Crystal  Space group  Case  Theory  Remark  Result
FeIrMn2  Fm-3m  -  SevenNet-0 (machine-learned potential)  -  formation energy from the elements -0.1 eV atom⁻¹
ScInAl2N4  I-4  +1.2% uniaxial strain along [001]  GGA-PBEsol  -  εs 11
GaSc6InN8  C2/m  -  r2SCAN meta-GGA  -  conduction-band effective mass 0.33 m₀
Hf4ZrO10  C2/m  at 10 GPa  GGA-PBEsol  -  lattice parameter a 11.66 Å; lattice parameter b 3.516 Å; lattice constant c 8.612 Å; ρ 10.43 g/cm3; average nearest-neighbour interatomic distance 2.146 Å; shortest Hf–X distance (X in the first shell) 2.141 Å
TlBi  R-3m  -  GGA-PBEsol  doubtful  mean Fermi speed 10.19 10⁵ m/s
ZrMoS8  #89  -  DFT-LDA  doubtful: it includes the strain energy of another functional's geometry  formation energy from the elements -0.8 eV atom⁻¹
FeAg3  #221  -  EAM (force field)  not the ground state  lowest zone-centre optic mode frequency (negative when imaginary) 120.7 cm⁻¹
KCo2In9  #191  -  LAK  -  density of states within about 0.4 eV of the Fermi energy 0.276 states/eV per atom
SiO2  #64  ε_[010] = +0.5%, uniaxial  BKS (force field)  -  strain-induced change in total energy 0.080 meV/atom; σ (uniaxial, tension positive) 0.314 GPa
HfSnSe4  #88  -  PET-OMAD-S (machine-learned potential)  -  E − E(R-3m) -72.55 meV/atom
W3MoTe8  #6  -  GGA-PBEsol  -  density of states within about 0.4 eV of the Fermi energy 0.312 states/eV per atom
Ga4TeSe3  #156  [1-100]–[0001] shear strain: +0.75%  HSE06@PBE  -  calculated Eg (direct) 1.074 eV